1. first activated complex formed as H$_{3}$PO$_{4}$ splits the germanium–oxygen bond of Ge(OH)$_{3}$-OGe(OH)$_{3}$ (a cluster mimicking GeO$_{2}$) in aqueous solution, 3 further explicit waters, etchant at 1 mol/L, associative path; at this point: Ge-O forms: ωB97M-V/SMD//B3LYP-D4 Wiberg bond index of the Ge–O bond to the leaving group 0.72, IAO atomic charge at the Ge centre 1.76 e, IAO-derived partial atomic charge on the O being displaced -0.93 e, Wiberg bond index (WBI) for the incipient Ge–O bond 0.19
2. first TS of Ge-O cleavage (GeO$_{2}$ cluster model Ge(OH)$_{2}$F-OGe(OH)$_{3}$, etching species F⁻, aqueous), 3 further explicit waters, etchant at 1 mol/L, associative path; at this point: Ge-F forms: ωB97M-V/SMD//B3LYP-D4 Wiberg bond index of the Ge–O bond to the leaving group 0.77, IAO atomic charge at the Ge centre 1.82 e, IAO-derived partial atomic charge on the O being displaced -0.94 e, Wiberg bond index (WBI) for the incipient Ge–F bond 0.10
3. first intermediate in the aqueous cleavage of the Ge-O bond of Ge(OH)3-OGe(OH)3 (a cluster model of GeO2) by acetic acid, 3 further explicit waters, etchant at 1 mol/L, associative path; at this point: adduct: ωB97M-V/SMD//B3LYP-D4 Wiberg bond index of the Ge–O bond to the leaving group 0.69, IAO atomic charge at the Ge centre 1.72 e, IAO-derived partial atomic charge on the O being displaced -0.94 e
4. intermediate in the aqueous cleavage of the Ge-O bond of GeH2(SiH3)-OH (a cluster model of SiGe) by HF with H3O⁺, 3 further explicit waters, etchant at 1 mol/L, its parts already together, associative path; at this point: adduct: ωB97M-V/SMD//B3LYP-D4 Wiberg bond index of the Ge–O bond to the leaving group 0.20, IAO atomic charge at the Ge centre 0.68 e, IAO-derived partial atomic charge on the O being displaced -0.74 e, WBI of the newly formed Ge–F bond 0.46
5. TS3 for Ge–O bond cleavage in GeCl(OH)$_{2}$-OGeH$_{3}$ (GeO$_{2}$ cluster model) by aqueous OH⁻, 3 further explicit waters, etchant at 1 mol/L, associative path; at this point: Ge-O breaks: ωB97M-V/SMD//B3LYP-D4 Wiberg bond index of the Ge–O bond to the leaving group 0.20, IAO atomic charge at the Ge centre 1.55 e, IAO-derived partial atomic charge on the O being displaced -0.82 e
6. second transition state in the aqueous cleavage of the Ge-O bond of Ge(GeH3)3-OH (a cluster model of germanium) by HF with H3O⁺, 3 further explicit waters, etchant at 1 mol/L, its parts already together, associative path; at this point: Ge-O breaks and H transfer: ωB97M-V/SMD//B3LYP-D4 Wiberg bond index of the Ge–O bond to the leaving group 0.17, IAO atomic charge at the Ge centre 0.44 e, IAO-derived partial atomic charge on the O being displaced -0.75 e
7. the first transition state in the aqueous cleavage of the Ge-O bond of Ge(OH)F2-OGe(OH)3 (a cluster model of GeO2) by H2O2 (keeping its O-O bond), 3 further explicit waters, etchant at 1 mol/L, associative path; at this point: Ge-O forms: ωB97M-V/SMD//B3LYP-D4 Wiberg bond index of the Ge–O bond to the leaving group 0.81, IAO atomic charge at the Ge centre 1.90 e, IAO-derived partial atomic charge on the O being displaced -0.93 e, Wiberg bond index (WBI) for the incipient Ge–O bond 0.07
8. first intermediate along the pathway for aqueous Ge–O cleavage by HCl in GeO$_{2}$ modeled as the GeCl$_{3}$-OGeH$_{3}$ cluster, 3 further explicit waters, etchant at 1 mol/L, its parts already together, associative path; at this point: adduct: ωB97M-V/SMD//B3LYP-D4 Wiberg bond index of the Ge–O bond to the leaving group 0.72, IAO atomic charge at the Ge centre 1.15 e, IAO-derived partial atomic charge on the O being displaced -0.88 e
9. first transition state in the aqueous cleavage of the Ge-O bond of Ge(OH)3-OH by HF2⁻, 3 further explicit waters, etchant at 1 mol/L, associative path; at this point: Ge-F forms: ωB97M-V/SMD//B3LYP-D4 Wiberg bond index of the Ge–O bond to the leaving group 0.77, IAO atomic charge at the Ge centre 1.76 e, IAO-derived partial atomic charge on the O being displaced -0.87 e, Wiberg bond index (WBI) for the incipient Ge–F bond 0.16
10. first transition state in the aqueous cleavage of the Ge-O bond of Ge(OH)3-OSi(OH)3 (a cluster model of SiGe's oxide) by HCl, 3 further explicit waters, etchant at 1 mol/L, its parts already together, associative path; at this point: Ge-Cl forms: ωB97M-V/SMD//B3LYP-D4 Wiberg bond index of the Ge–O bond to the leaving group 0.70, IAO atomic charge at the Ge centre 1.70 e, IAO-derived partial atomic charge on the O being displaced -0.98 e, Wiberg bond index (WBI) for the incipient Ge–Cl bond 0.30
11. the first intermediate in the aqueous cleavage of the Ge-O bond of GeCl2(OH)-OGeH3 (a cluster model of GeO2) by HF2⁻, 3 further explicit waters, etchant at 1 mol/L, associative path; at this point: adduct: ωB97M-V/SMD//B3LYP-D4 Wiberg bond index of the Ge–O bond to the leaving group 0.74, IAO atomic charge at the Ge centre 1.48 e, IAO-derived partial atomic charge on the O being displaced -0.90 e, WBI of the newly formed Ge–F bond 0.47
12. third transition state in the aqueous cleavage of the Ge-O bond of GeF3-OSiH3 (a cluster model of SiGe's oxide) by OH⁻, 3 further explicit waters, etchant at 1 mol/L, associative path; at this point: 2 H transfers: ωB97M-V/SMD//B3LYP-D4 Wiberg bond index of the Ge–O bond to the leaving group 0.42, IAO atomic charge at the Ge centre 1.78 e, IAO-derived partial atomic charge on the O being displaced -0.91 e
13. fourth intermediate in the aqueous cleavage of the Ge-O bond of GeF3-OSiH3 (a cluster model of SiGe's oxide) by H3PO4, 3 further explicit waters, etchant at 1 mol/L, associative path; at this point: adduct: ωB97M-V/SMD//B3LYP-D4 Wiberg bond index of the Ge–O bond to the leaving group 0.39, IAO atomic charge at the Ge centre 1.82 e, IAO-derived partial atomic charge on the O being displaced -0.81 e
14. first intermediate in the aqueous cleavage of the Ge-O bond of Ge(OH)3-OH by F⁻, 3 further explicit waters, etchant at 1 mol/L, associative path; at this point: adduct: ωB97M-V/SMD//B3LYP-D4 Wiberg bond index of the Ge–O bond to the leaving group 0.60, IAO atomic charge at the Ge centre 1.75 e, IAO-derived partial atomic charge on the O being displaced -0.88 e, WBI of the newly formed Ge–F bond 0.45
15. the first intermediate in the aqueous cleavage of the Ge-O bond of GeCl(OH)2-OGeH3 (a cluster model of GeO2) by HF with H3O⁺, 3 further explicit waters, etchant at 1 mol/L, its parts already together, associative path; at this point: adduct: ωB97M-V/SMD//B3LYP-D4 Wiberg bond index of the Ge–O bond to the leaving group 0.70, IAO atomic charge at the Ge centre 1.66 e, IAO-derived partial atomic charge on the O being displaced -0.89 e, WBI of the newly formed Ge–F bond 0.48
16. second intermediate in the aqueous cleavage of the Ge-O bond of Ge(OH)3-OH by HF with H3O⁺, 3 further explicit waters, etchant at 1 mol/L, its parts already together, associative path; at this point: adduct: ωB97M-V/SMD//B3LYP-D4 Wiberg bond index of the Ge–O bond to the leaving group 0.72, IAO atomic charge at the Ge centre 1.80 e, IAO-derived partial atomic charge on the O being displaced -0.83 e, WBI of the newly formed Ge–F bond 0.53